DFT results

zinc-blende GaAs in F-43m, interstitial Na
functional: hybrid DFT (HSE06)
d_NN(Na–Ga) at q = +1: 2.63 Å